polar orthorhombic (Pca21) Hf0.5Zr0.5O2, (111) film at 0% biaxial strain, one quasi-random Hf16Zr16O64 cell, uniform polarization reversal with the polar and spacer layers swapping roles by r²SCAN+rVV10 (remark: another path to the same state is lower) -> volume per cation at the transition state 35.00 Å^3, calculated Eg (at the transition state) 5.0 eV
polar Pca2₁ phase of ZrO2 with 3.12 cat.% Sc and F on 1.56% of anion sites, stress-free, Zr31ScO63F SQS supercell, one configuration by r²SCAN+rVV10 -> volume per cation site 33.88 Å^3, average polar anion displacement relative to the fluorite structure 0.288 Å
orthorhombic Pbcn HfO2, in-plane cell vectors of the polar phase's (001) plane scaled by -1% biaxial strain, own orientation of lowest energy by r²SCAN+rVV10 -> volume per cation site 36.47 Å^3, mean in-plane stress (tensile positive) 1.2 GPa
Sc-doped wurtzite GaN with Sc on 41.7% of cation sites, (0001) layer biaxially strained by +1%, one Ga28Sc20N48 quasirandom cell, no configurational averaging by r²SCAN+rVV10 -> volume per cation site 25.08 Å^3, axial ratio c/a 1.519, average internal cell parameter u, in units of c 0.3958, mean in-plane stress (tensile positive) 2.4 GPa
HfO2 in the polar orthorhombic Pca2_1 structure with La replacing 6.25% and Y replacing 6.25% of the cations, charge-balanced by vacancies on 3.12% of the O sites, stress-free, Hf28La2Y2O62 SQS supercell, one configuration by r²SCAN+rVV10 -> volume per cation site 34.17 Å^3, average polar anion displacement relative to the fluorite structure 0.227 Å
P42/nmc tetragonal Hf0.5Zr0.5O2, Y on 12.5% of cation sites, compensating O vacancies on 3.12% of O sites, in-plane lattice fixed to the polar phase's (111) plane at +2% biaxial strain, most stable orientation of this phase, one Hf14Zr14Y4O62 special quasirandom structure by r²SCAN+rVV10 (remark: the tetragonal cell is distorted, and is tetragonal only on average) -> volume per cation site 34.36 Å^3, mean in-plane stress (tensile positive) 4.2 GPa
t-ZrO2 (space group P42/nmc) co-doped with 6.25% La and 3.12% Ge on cation sites plus 1.56% compensating V_O per O site, stress-free, Zr29La2GeO63 SQS supercell, one configuration by r²SCAN+rVV10 -> volume per cation site 34.16 Å^3
Co:HfO2 in the antipolar Pbca phase, 3.12 cation% Co, with compensating V_O on 1.56% of O sites, stress-free, Hf31CoO63 SQS supercell, one configuration by r²SCAN+rVV10 -> volume per cation site 32.87 Å^3, total spin magnetic moment per cell, from a ferromagnetic starting configuration 3 Bohr magnetons
antipolar Pbca ZrO2 co-doped with 3.12% Ga and 3.12% Sc on the cation sublattice and charge-compensated by 1.56% vacancies on the O sublattice, stress-free, Zr30GaScO63 SQS supercell, one configuration by r²SCAN+rVV10 -> volume per cation site 33.53 Å^3
B-doped wurtzite AlN with B on 20.8% of cation sites, stress-free, Al38B10N48 SQS supercell, one configuration by r²SCAN+rVV10 -> volume per cation site 18.70 Å^3, axial ratio c/a 1.606, average internal cell parameter u, in units of c 0.3809
wurtzite GaN with 16.7% Be and 16.7% Sn on the cation sublattice, stress-free, Ga32Be8Sn8N48 SQS supercell, one configuration by r²SCAN+rVV10 -> volume per cation site 22.51 Å^3, axial ratio c/a 1.624, average internal cell parameter u, in units of c 0.3774
wurtzite GaN doped with Sc (33.3% of all cation sites), with the dopants filling adjacent c-planes in sequence, Ga32Sc16N48 cell at its equilibrium lattice parameters by r²SCAN+rVV10 -> volume per cation site 24.58 Å^3, axial ratio c/a 1.610, average internal cell parameter u, in units of c 0.3803
monoclinic P21/c ZrO2 doped with 6.25% Ge on the cation sites, in-plane lattice fixed to the polar phase's (111) plane at -2% biaxial strain, most stable orientation of this phase, one Zr30Ge2O64 special quasirandom structure by r²SCAN+rVV10 (remark: the monoclinic phase is strongly distorted) -> volume per cation site 34.60 Å^3, mean in-plane stress (tensile positive) -1.7 GPa
antipolar orthorhombic (Pbca) Hf0.5Zr0.5O2 with Al on 12.5% of the cation sites, Ge on 6.25% of the cation sites and compensating vacancies on 3.12% of the O sites, stress-free, one quasi-random Hf13Zr13Al4Ge2O62 cell by r²SCAN+rVV10 -> volume per cation site 32.28 Å^3
lanthanum-doped Al0.67Sc0.33N, hexagonal BN-like polymorph with planarity enforced, 16.7% cation-site doping, film constrained in plane to the (0001) net of the wurtzite phase, equibiaxial strain -2%, alloy modeled by one Al24Sc16La8N48 SQS by r²SCAN+rVV10 -> volume per cation site 24.37 Å^3, axial ratio c/a 1.499, mean in-plane stress (tensile positive) -18.0 GPa
Ce-doped polar orthorhombic ZrO2 (Pca2₁) with Ce on 6.25% of cation sites, film orientation (001), biaxial strain -1%, one Zr30Ce2O64 SQS, switching path: uniform, polar ↔ spacer layer swap by r²SCAN+rVV10 -> volume per cation at the transition state 33.96 Å^3, calculated Eg (at the transition state) 2.6 eV